InGaO2 (P4mm) / rev-vdW-DF2 / density of states within about 0.2 eV of the Fermi level 0.242 states/eV per atom / mean Fermi velocity 2.605 10⁵ m/s
Na₂TaNbO₆ (R3) / SevenNet-0 (machine-learned potential) / shear modulus (Hill average) 51.44 GPa / Young's modulus (Hill average) 133.7 GPa / elastic constant C11 199.2 GPa / elastic constant C12 70.44 GPa / elastic constant C13 69.26 GPa / elastic constant C33 184.6 GPa
ZnO, -1.5% [112̄0] uniaxial strain / GGA-PBEsol / mean transverse strain 0.544 %
ScCu₂InO₄ (P3̄m1) / SevenNet-l3i5+D3(BJ) (machine-learned potential) (remark: without LO-TO splitting) / highest zone-center phonon frequency 734 cm⁻¹
Mn₄PdO₅ (P2/m) / r2SCAN meta-GGA / largest spin moment on one atom 4.420 μB
TmPrFe4Co13 (R3m) / GGA-PBE / formation energy -0.08 eV per atom
K₂TaNbO₆ (C2) / r2SCAN meta-GGA / density 4.696 g/cm³ / mean distance to the nearest neighbour 2.101 Å / lattice constant a 5.278 Å / lattice constant b 9.685 Å / lattice constant c 6.302 Å / β of the conventional cell 100.3 °
HfRu₅ (F4̄3m) / GGA-PBE / density 12.21 g/cm³ / mean distance to the nearest neighbour 2.682 Å / lattice constant a 7.191 Å / mean distance from the Ru site to its first shell of neighbours 2.731 Å
TiS₂ (P3̄m1), biaxially strained by +1% in the (0001) plane / PBE+D3(BJ) / lowest optical phonon at the zone centre (negative if imaginary) 155.3 cm⁻¹
InGaPAs (I2₁2₁2₁), [010] axis strained by -1.5%, remaining dimensions unchanged / HSE06@PBE / calculated band gap 1.18 eV
SnZnO₂ (P3m1) / SevenNet-0 (machine-learned potential) / formation energy -1.19 eV per atom
TaNb3N4 (R-3m), at 7.5 GPa / r2SCAN meta-GGA / calculated band gap 0.00 eV
Co2NiSi6 (I4/mmm), +1% biaxial strain in the (001) plane / GFN1-xTB (tight binding) / volume 14.1 Å³ per atom
MgCo₇O₈ (P3m1), -0.75% [0001] uniaxial strain / MACE-MPA-0 (machine-learned potential) (remark: not the ground state) / energy relative to the unstrained cell 0.283 meV/atom / uniaxial stress, positive in tension -0.985 GPa
C40 TaSi₂ (P6₄22) / PW91 (remark: doubtful: it includes the strain energy of another functional's geometry) / formation energy -0.42 eV per atom [measured: formation enthalpy -119.2 kJ/mol (298 K)]
CsLiZnF₄ (P4/mmm), P = 2 GPa / mBJ / hole mass (harmonic mean over directions) 2.132 m_e